Zr₂Fe₂In (space group #65) by r²SCAN -> Zr 4d orbital occupancy per atom 3.1, centre of gravity of the occupied Zr 4d states with respect to the Fermi energy -2.16 eV, Fe 3d orbital occupancy per atom 6.8, centre of gravity of the occupied Fe 3d states with respect to the Fermi energy -2.52 eV, In 5s orbital occupancy per atom 1.2, centre of gravity of the occupied In 5s states with respect to the Fermi energy -6.04 eV
La₄ZnGaN (space group #63) by r²SCAN -> La 5d orbital occupancy per atom 2.0, centre of gravity of the occupied La 5d states with respect to the Fermi energy -1.61 eV, La 4f orbital occupancy per atom 0.2, centre of gravity of the occupied La 4f states with respect to the Fermi energy -1.56 eV, Zn 3d orbital occupancy per atom 9.9, centre of gravity of the occupied Zn 3d states with respect to the Fermi energy -7.13 eV
CeIrI (space group P-3m1) by r²SCAN+rVV10 -> I 5p orbital occupancy per atom 5.2, centre of gravity of the occupied I 5p states with respect to the Fermi energy -3.54 eV
AgCrF₆ (space group #2) by r²SCAN+U -> Ag 4d orbital occupancy per atom 9.3, occupied Ag 4d band centre relative to the VBM -2.25 eV, Cr 3d orbital occupancy per atom 3.7, occupied Cr 3d band centre relative to the VBM -3.47 eV, F 2p orbital occupancy per atom 5.5, occupied F 2p band centre relative to the VBM -3.40 eV
CsYbCoO₃ (space group #63) by r²SCAN+U -> Co 3d orbital occupancy per atom 7.2, occupied Co 3d band centre relative to the VBM -3.35 eV, O 2p orbital occupancy per atom 5.1, occupied O 2p band centre relative to the VBM -2.83 eV
TlLaTiO₄ (space group #129) by r²SCAN+rVV10 -> Tl 6s orbital occupancy per atom 1.7, occupied Tl 6s band centre relative to the VBM -3.45 eV, Tl 6p orbital occupancy per atom 0.7, occupied Tl 6p band centre relative to the VBM -3.40 eV, La 5d orbital occupancy per atom 1.2, occupied La 5d band centre relative to the VBM -2.31 eV
YAsS (space group #139) by r²SCAN -> Y 4d orbital occupancy per atom 1.9, As 4s orbital occupancy per atom 1.7, centre of gravity of the occupied As 4s states with respect to the Fermi energy -10.60 eV, As 4p orbital occupancy per atom 3.4, S 3p orbital occupancy per atom 4.7, centre of gravity of the occupied S 3p states with respect to the Fermi energy -3.09 eV
Nb₃Mn (space group #71) by r²SCAN -> Nb 4d orbital occupancy per atom 4.3, centre of gravity of the occupied Nb 4d states with respect to the Fermi energy -1.90 eV, Mn 3d orbital occupancy per atom 5.6, centre of gravity of the occupied Mn 3d states with respect to the Fermi energy -2.39 eV
Ti₃CNS (space group #164) by r²SCAN -> Ti 3d orbital occupancy per atom 2.7, centre of gravity of the occupied Ti 3d states with respect to the Fermi energy -3.37 eV, C 2p orbital occupancy per atom 3.4, centre of gravity of the occupied C 2p states with respect to the Fermi energy -3.66 eV, N 2p orbital occupancy per atom 4.2, centre of gravity of the occupied N 2p states with respect to the Fermi energy -5.40 eV
TaMoMn₄ (space group #216) by r²SCAN -> Ta 5d orbital occupancy per atom 4.1, centre of gravity of the occupied Ta 5d states with respect to the Fermi energy -2.19 eV, Mo 4d orbital occupancy per atom 5.5, centre of gravity of the occupied Mo 4d states with respect to the Fermi energy -2.02 eV, Mn 3d orbital occupancy per atom 5.7, centre of gravity of the occupied Mn 3d states with respect to the Fermi energy -2.92 eV
Pt₁₂CuSn₃ (space group #123) by r²SCAN -> Pt 5d orbital occupancy per atom 9.0, centre of gravity of the occupied Pt 5d states with respect to the Fermi energy -3.34 eV, Cu 3d orbital occupancy per atom 9.8, centre of gravity of the occupied Cu 3d states with respect to the Fermi energy -1.92 eV, Sn 5s orbital occupancy per atom 1.4, centre of gravity of the occupied Sn 5s states with respect to the Fermi energy -8.08 eV
La2NiPdGe2 (space group P-6m2) by r²SCAN -> La 5d orbital occupancy per atom 2.0, centre of gravity of the occupied La 5d states with respect to the Fermi energy -2.17 eV, La 4f orbital occupancy per atom 0.2, centre of gravity of the occupied La 4f states with respect to the Fermi energy -1.35 eV, Ni 3d orbital occupancy per atom 8.9, centre of gravity of the occupied Ni 3d states with respect to the Fermi energy -1.52 eV
ordered LaAu₂Ga₀.₅Al₁.₅ (space group #115) by r²SCAN -> Ga 4s orbital occupancy per atom 1.2, centre of gravity of the occupied Ga 4s states with respect to the Fermi energy -6.57 eV, Ga 4p orbital occupancy per atom 2.3, centre of gravity of the occupied Ga 4p states with respect to the Fermi energy -3.10 eV, Al 3p orbital occupancy per atom 2.3, centre of gravity of the occupied Al 3p states with respect to the Fermi energy -2.97 eV
HfZr₂ (space group #62) by r²SCAN -> Hf 5d orbital occupancy per atom 3.0, centre of gravity of the occupied Hf 5d states with respect to the Fermi energy -1.62 eV, Zr 4d orbital occupancy per atom 3.1, centre of gravity of the occupied Zr 4d states with respect to the Fermi energy -1.62 eV
K₂YBiTe₄ (space group #10) by r²SCAN+rVV10 -> Te 5s orbital occupancy per atom 1.8, occupied Te 5s band centre relative to the VBM -9.84 eV, Te 5p orbital occupancy per atom 4.8, occupied Te 5p band centre relative to the VBM -1.35 eV
Y₆GeTe₂Se₃ (space group #12) by r²SCAN+rVV10 -> Y 4d orbital occupancy per atom 2.1, Ge 4s orbital occupancy per atom 1.3, centre of gravity of the occupied Ge 4s states with respect to the Fermi energy -8.74 eV, Ge 4p orbital occupancy per atom 3.2, centre of gravity of the occupied Ge 4p states with respect to the Fermi energy -2.25 eV, Te 5s orbital occupancy per atom 1.6
C₁₅H₁₂BrN₃O (space group #4) by r²SCAN+rVV10 -> N 2p orbital occupancy per atom 3.0, occupied N 2p band centre relative to the VBM -4.75 eV, Br 4p orbital occupancy per atom 5.0, occupied Br 4p band centre relative to the VBM -1.89 eV
C10H8Br4Cu2S8 (space group P21/c) by r²SCAN+rVV10 -> Br 4p orbital occupancy per atom 5.6, centre of gravity of the occupied Br 4p states with respect to the Fermi energy -2.34 eV
RbLiSi2O5 (space group P21) by r²SCAN -> Rb 4p orbital occupancy per atom 6.0, occupied Rb 4p band centre relative to the VBM -8.48 eV, Si 3p orbital occupancy per atom 0.9, occupied Si 3p band centre relative to the VBM -4.51 eV, O 2p orbital occupancy per atom 5.2, occupied O 2p band centre relative to the VBM -2.52 eV
YMgPd₄In₂ (space group #166) by r²SCAN -> In 5p orbital occupancy per atom 2.4, centre of gravity of the occupied In 5p states with respect to the Fermi energy -2.99 eV
In₃SeS₃ (space group #217) by r²SCAN -> In 5s orbital occupancy per atom 1.1, centre of gravity of the occupied In 5s states with respect to the Fermi energy -6.15 eV, In 5p orbital occupancy per atom 1.5, Se 4p orbital occupancy per atom 4.4, centre of gravity of the occupied Se 4p states with respect to the Fermi energy -3.29 eV, S 3p orbital occupancy per atom 4.6
ZrVAs (space group #139) by r²SCAN -> As 4p orbital occupancy per atom 3.8, centre of gravity of the occupied As 4p states with respect to the Fermi energy -4.63 eV
Sr₂Ca₂Au (space group #12) by r²SCAN -> Au 5d orbital occupancy per atom 9.9, centre of gravity of the occupied Au 5d states with respect to the Fermi energy -4.88 eV
LaPd₂SnAs (space group #129) by r²SCAN -> As 4p orbital occupancy per atom 3.5, centre of gravity of the occupied As 4p states with respect to the Fermi energy -3.64 eV
EuCl₂F (space group #15) by r²SCAN -> F 2p orbital occupancy per atom 5.5, occupied F 2p band centre relative to the VBM -3.31 eV
C9H6N3O7Tb (space group P-1) by r²SCAN+rVV10 -> N 2p orbital occupancy per atom 3.3, occupied N 2p band centre relative to the VBM -4.70 eV, H 1s orbital occupancy per atom 0.5, occupied H 1s band centre relative to the VBM -6.75 eV
Ta₃Mn₂Fe (space group #123) by r²SCAN -> Ta 5d orbital occupancy per atom 4.0, centre of gravity of the occupied Ta 5d states with respect to the Fermi energy -2.94 eV, Mn 3d orbital occupancy per atom 6.0, centre of gravity of the occupied Mn 3d states with respect to the Fermi energy -2.03 eV, Fe 3d orbital occupancy per atom 6.9, centre of gravity of the occupied Fe 3d states with respect to the Fermi energy -2.25 eV
KAcSiSe₄ (space group #11) by r²SCAN+rVV10 -> K 3p orbital occupancy per atom 6.0, occupied K 3p band centre relative to the VBM -13.32 eV, Ac 6d orbital occupancy per atom 1.8, Ac 5f orbital occupancy per atom 0.4, occupied Ac 5f band centre relative to the VBM -1.87 eV, Si 3p orbital occupancy per atom 2.3
RbPuBr3 (space group Pnma) by r²SCAN+U -> Rb 4p orbital occupancy per atom 6.0, occupied Rb 4p band centre relative to the VBM -12.92 eV, Pu 6d orbital occupancy per atom 1.1, Pu 5f orbital occupancy per atom 6.0, occupied Pu 5f band centre relative to the VBM -0.46 eV, Br 4p orbital occupancy per atom 5.5
Cs₂Cd₃Te₄ (space group #72) by r²SCAN+rVV10 -> Cs 5p orbital occupancy per atom 6.0, occupied Cs 5p band centre relative to the VBM -8.53 eV, Cd 4d orbital occupancy per atom 10, occupied Cd 4d band centre relative to the VBM -8.20 eV, Te 5s orbital occupancy per atom 1.9, occupied Te 5s band centre relative to the VBM -10.31 eV
Sc₄NiC₂ (space group #63) by r²SCAN -> Sc 3d orbital occupancy per atom 1.8, centre of gravity of the occupied Sc 3d states with respect to the Fermi energy -1.98 eV, Ni 3d orbital occupancy per atom 8.9, centre of gravity of the occupied Ni 3d states with respect to the Fermi energy -1.92 eV, C 2p orbital occupancy per atom 3.5, centre of gravity of the occupied C 2p states with respect to the Fermi energy -2.02 eV
YPu₃O₈ (space group #166) by r²SCAN+U -> Y 4d orbital occupancy per atom 1.1, centre of gravity of the occupied Y 4d states with respect to the Fermi energy -3.23 eV, Pu 6d orbital occupancy per atom 1.3, centre of gravity of the occupied Pu 6d states with respect to the Fermi energy -4.17 eV, Pu 5f orbital occupancy per atom 4.7, centre of gravity of the occupied Pu 5f states with respect to the Fermi energy -1.89 eV